First-principles data

1. tetragonal La2NiIr4Ge3 (space group P-4m2): DFT-r2SCAN distance between the nearest iridium and germanium atoms 2.48 Å, distance between the nearest nickel and iridium atoms 2.49 Å, distance between the nearest lanthanum and iridium atoms 3.20 Å
2. cubic Dy2CdTe4 (space group Fd-3m): r²SCAN+rVV10 (remark: 4f levels left out) pressure coefficient of the band gap dE_g/dP -38.7 meV/GPa, calculated V(dE_g/dV) 1.84 eV, calculated aV (lowest direct gap) 1.84 eV, hydrostatic bulk modulus 47.5 GPa
3. monoclinic Ca3V2Si4O14 (space group C2/c): r²SCAN+U number of 3d electrons per vanadium atom in filled states 3.1, mean energy of the filled vanadium 3d states measured from the valence band edge -2.27 eV, number of 3p electrons per silicon atom in filled states 0.9, mean energy of the filled silicon 3p states measured from the valence band edge -6.93 eV, number of 2p electrons per oxygen atom in filled states 5.2, mean energy of the filled oxygen 2p states measured from the valence band edge -4.97 eV
4. TbFe2Ge2 (space group I4/mmm): DFT-r2SCAN imaginary dielectric function ε2 (interband only) at 0.5 eV 29, imaginary dielectric function ε2 (interband only) at 0.75 eV 27, imaginary dielectric function ε2 (interband only) at 1 eV 27, imaginary dielectric function ε2 (interband only) at 1.25 eV 26, imaginary dielectric function ε2 (interband only) at 1.5 eV 24, imaginary dielectric function ε2 (interband only) at 2 eV 15
5. monoclinic Pt2InGe2 (space group C2/m): DFT-r2SCAN CIELAB lightness 79, CIELAB a* -2, CIELAB b* 3, C* 4
6. triclinic Fe5O(PO4)3 (space group P-1): r²SCAN+U E above hull 56 meV per atom, crystallographic density Dx 3.82 g/cm^3
7. orthorhombic La3Pd2Al9 (space group Immm): DFT-r2SCAN electric field gradient Vzz at Pd 2.28 ×10²¹ V/m², asymmetry parameter of the electric field gradient at Pd 0.82, abs(CQ) for Pd 36.4 MHz, position of the highest-frequency peak in the palladium NQR spectrum 9.90 MHz
8. Ba3Au2In7 (space group R-3m): DFT-r2SCAN energy width ΔE of the hyperbolic window 0.00 eV, average interband ε₂ between 800 and 2500 nm 42
9. orthorhombic Sr3In2Bi4 (space group Pnnm): r²SCAN+rVV10 distance between the nearest indium and bismuth atoms 2.92 Å, distance between the nearest strontium and bismuth atoms 3.31 Å
10. trigonal CaLaNi2P2 (space group P-3m1): DFT-r2SCAN calculated band gap Eg 0.00 eV
11. orthorhombic Y3Sc (space group Pmm2): DFT-r2SCAN ρλ product along the least favorable axis 33.8 ×10⁻¹⁶ Ω m², spin polarisation of the current 2 %
12. hexagonal Sc2Ni3Si (space group P63/mmc): DFT-r2SCAN B0 156 GPa
13. rhombohedral LiTl4Np3Te8 (space group R-3m): r²SCAN+rVV10 magnetic moment per atom 0.64 μ_B/atom
14. monoclinic La5YTe6 (space group C2/m): r²SCAN+rVV10 enthalpy of formation -1.79 eV per atom
15. monoclinic Rb3Bi2USe6 (space group C2/m): r²SCAN+rVV10 shifted to the HSE06 gap refractive index n (λ → ∞) 2.66, high-frequency dielectric constant ε∞ 7.09, refractive index at 589 nm 2.82, long-wavelength refractive-index anisotropy 0.342, optical anisotropy Δn (589 nm) 0.324, optical absorption edge at 1 μm⁻¹ (direct transitions only) 1.44 eV
16. tetragonal CaLaRh2 (space group P4/mmm): DFT-r2SCAN unscreened free-carrier plasma energy ħω_p 4.99 eV, lowest of the three principal unscreened plasma energies 3.74 eV, lowest plasmon frequency 10.71 eV, LSPR quality factor −ε′/ε″ (λ = 633 nm) 0.22, solar absorptance αs (opaque) 42 %, light transmittance τv of a 10 nm layer 32 %